Calculations on Zn₂NF (space group Pna2₁) with the study of doping limits (r2SCAN, against HSE06's band edges) yield a p-type doping limit above the valence-band top of 1.36 eV and a n-type doping limit below the conduction-band bottom of -0.04 eV.
With DFT-r2SCAN, we obtain for LaPd (space group I4₁/amd) a magnetic moment of 0.0 μB/atom.
With DFT-r2SCAN, we obtain for AcMg₂Pd₂ (space group P-3m1) a magnetic moment of 0.0 μB/atom.
With DFT-r2SCAN, we obtain for AcRuSn₂ (space group P2₁/m) a density of 8.84 g/cm³, an energy above competing phases of 16 meV/atom, a cohesive energy of 4.61 eV/atom and a states at Fermi level of 0.48 per eV per atom.
Calculations on the (110) facet of AcZnSi (space group I4₁md) with DFT-r2SCAN yield a surface energy of 1.0 J/m2.
Calculations on Tb₃Th₃Al₁₂H (space group P3m1) (spin polarisation off) with DFT-r2SCAN yield a density of 6.25 g/cm³ and a states at Fermi level of 0.206 per eV per atom.
With PBE against the same mixture, we obtain for Rh3PbB (space group Pm-3m) (compare: mixture) an energy in PBE above the mixture of its competing phases of 39 meV per atom.
Calculations on Sr11Te9Cl4 (space group R-3m) with DFT-HSE06 yield a calculated least direct gap of 3.38 eV.
With DFT-r2SCAN, we obtain for Ba₂GdNbO₆ double perovskite (space group I4/m) a density of 6.71 g/cm³, an energy above competing phases of -56 meV/atom and a cohesive energy of 6.50 eV/atom.
With our DFT code (r2SCAN), we obtain for ZnTe grown at 600 °C (anion share 1) with Li at a doping level of 10^17.25 cm⁻³ a log10 of the holes per cm³ of 18.41, a log10 of the solubility per cm³ of 20.09 and a supersaturation of -0.778 eV.
Calculations on GaP:Mg ([Mg] = 1×10¹³ cm⁻³, ε = +0.45%) with effective-mass theory with HSE06 parameters and dopant level yield a binding energy of 45.1 meV and a rms radius of 2.50 nm.
Calculations on Ge displaced from its lattice site in GaN at −2% strain with VASP (LDA) yield a least electron energy that displaces of 588 keV, an energy of the Frenkel pair of 12.6 eV, a barrier against return of 1.11 eV and a pair's relaxation volume of 16.8 Å³.
Calculations on the +1.5% strained H-Si(O)-S-Si-OH dimer with DFT-PBE yield a strain and crowding energy of 0.80 eV per dimer and an ionisation energy of 5.64 eV.
Calculations on Li₂Po (space group Fm-3m) with DFT-r2SCAN yield a magnetic moment of 0.0 μB/atom.
With DFT-r2SCAN, we obtain for the (001) surface of LaCuBC (space group P4/nmm) a surface energy of 1.2 J/m2.
With r2SCAN+rVV10, we obtain for hexagonal InGaO₃ (space group P6₃/mmc) a density of 6.76 g/cm³, an energy above competing phases of -5 meV/atom and a cohesive energy of 4.88 eV/atom.